According to MS1, tetragonal TlGaSe2 (space group No. 140) has a theoretical energy band gap of 0.67 eV. Experiment gives TlGaSe2 (C2/c) a band gap of 1.93 eV (indirect).

According to hybrid DFT (HSE06), the (100) facet of tetragonal WPtAu (space group No. 129) (5.5 Å film) has a theoretical energy band gap of 0.00 eV.

At the rVV10 level, a Va_Ga^0 center (site 1 of 4) in orthorhombic Ga4Se3S (space group No. 31) (32-atom cell, from the pure elements) shows a formation enthalpy of 2.33 eV.

At the BEEF-vdW level, tetragonal Nb4WMo5 (space group No. 123) shows an electronic DOS in a window of about ±0.4 eV centered on the Fermi energy of 0.623 states/eV per atom.

According to r2SCAN+SOC, the (001) facet of monoclinic Ba4Bi2S (space group No. 12) (8.4 Å film) has a VBM depth below vacuum of 2.86 eV.

According to HSEsol, the (100) facet of triclinic Ag3Zn4Al4 (space group No. 2) (9.4 Å film) has a theoretical energy band gap of 0.00 eV.

According to optB88-vdW, CaZnSn (space group Cmcm) has an electronic DOS in a window of about ±0.4 eV centered on the Fermi energy of 0.241 states/eV per atom.

At the r2SCAN+SOC level, a Va_Zn^0 center (14-fold site) in tetragonal BaLa2Zn3 (space group No. 123) (24-atom cell) shows an electronic DOS in a window of about ±0.4 eV centered on the Fermi energy of 0.933 states/eV per atom.

According to r2SCAN+D3(BJ)-ATM, a Va_Ru^0 center (site 1 of 2) in monoclinic TiRu3O8 (space group No. 10) (48-atom cell) has an electronic DOS in a window of about ±0.4 eV centered on the Fermi energy of 0.510 states/eV per atom.

According to DFT (PBEsol), a Ti_Si center in fluorite-type CoSi2 (space group No. 225) (1 in 16) has a ΔE_sub of 0.02 eV.

According to r2SCAN+SOC, the (110) facet of orthorhombic NiO2F (space group No. 20) (4.0 Å film) has a WF of 5.88 eV.

According to DFT (r2SCAN), CsRbMgMnF6 (space group Pmmm) (remark: doubtful) has an effective mass of electrons of 3.49 mₑ.

According to HISS, the (010) facet of orthorhombic Sr2FeO3 (space group No. 71) (7.6 Å film) has a net magnetization of 0.67 μB/atom.

At the Stillinger-Weber (force field) level, trigonal ZnHg5Te6 (space group No. 157) shows a bulk modulus K of 44 GPa.

According to hybrid DFT (HSE06), the (10-10) facet of hexagonal Ca3Mg3In2Ga (space group No. 189) (13.7 Å film) (remark: doubtful) has an electronic DOS in a window of about ±0.2 eV centered on the Fermi energy of 0.449 states/eV per atom.

According to rev-vdW-DF2, a Va_Ti^0 center in cubic ZrTiMoPd (space group No. 216) (32-atom cell) has an electronic DOS in a window of about ±0.4 eV centered on the Fermi energy of 0.737 states/eV per atom.

According to r2SCAN+SOC, the (001) surface of Ag3In2Sn2 (space group C2/m) (9.6 Å film) (remark: doubtful: it includes the strain energy of another functional's geometry) has a surface energy of 0.41 J m⁻².

According to MS0, a Ga_Sb^0 center in hexagonal Ti7Nb3Ga3Sb3 (space group No. 189) (32-atom cell) has an electronic DOS in a window of about ±0.4 eV centered on the Fermi energy of 0.771 states/eV per atom.

At the revTPSS level, a Lu_Hf center (15-fold site) in triclinic Hf2TiPd4As4 (space group No. 1) (1 in 6) (remark: doubtful: it includes the strain energy of another functional's geometry) shows a ΔE_sub of -0.64 eV.

According to DFT-LDA, a 2D form of monoclinic In2HfSe3 (space group No. 11) (1 layer) has a hole effective mass m_h* harmonically averaged over directions of 0.423 mₑ.

According to BEEF-vdW, the (100) surface of Hf3Si2 (space group P4/mbm) (7.0 Å film) has a WF of 4.05 eV.

At the DFT (r2SCAN) level, the (10-10) facet of hexagonal VNi3 (space group No. 194) (8.5 Å film) shows a WF of 4.82 eV.

According to MACE-MPA-0+D3(BJ) (machine-learned potential), monoclinic Mg2HgO3 (space group No. 12) (remark: doubtful: the cell and its end members may not have kept one structure) has an excess enthalpy over a mechanical mixture of P3221 HgO and P3221 MgO of 179.3 meV atom⁻¹.

At the PET-MAD-S 1.6+D3(BJ) (machine-learned potential) level, Mg2Cd3Hg3Se2Te6 (space group P1) shows a bulk modulus K of 41 GPa.

At the HSE12 level, the (11-20) facet of trigonal CsKZn2As2 (space group No. 164) (10.5 Å film) (remark: doubtful: it includes the strain energy of another functional's geometry) shows a surface energy of 0.40 J m⁻².

At the DFT (PBEsol) level, the (110) facet of monoclinic SnSeTe (space group No. 12) (11.4 Å film) shows a mean nearest-neighbour (NN) spacing of 2.729 angstrom, a slab thickness between the outermost nuclei of 10.27 angstrom and a min. internuclear distance of 2.592 angstrom.

At the AM05 level, a Va_Y^0 center in trigonal Mg3Y3PdAuCu (space group No. 143) (27-atom cell, from the pure elements) (remark: doubtful: it includes the strain energy of another functional's geometry) shows a formation enthalpy of 2.98 eV.

According to DD-PBE0, a Pt_Pd center in orthorhombic Cs2PdS2 (space group No. 36) (16.7% Pt) has a theoretical width of the largest electronic gap close to E_F of 2.417 eV and a theoretical E_gap (HOMO-LUMO) of 2.417 eV.

At the HISS level, tetragonal YbCoIn5 (space group No. 123) (remark: doubtful) shows an electronic DOS in a window of about ±0.4 eV centered on the Fermi energy of 0.336 states/eV per atom.

According to PET-MAD-S 1.6 (machine-learned potential), orthorhombic Ga2Al3PAs4 (space group No. 44) has a ΔH_f of -0.56 eV atom⁻¹.

At the DFT (r2SCAN) level, monoclinic ZnIn2GeO6 (space group No. 12) shows a cell parameter a of 9.453 angstrom, a b-axis lattice constant of 5.374 angstrom and a lattice parameter c of 5.137 angstrom.

According to r2SCAN+D3(BJ), BiSb3S2Se2Te2 (space group Pm) has an average volume per atom of 28.7 Å3/atom.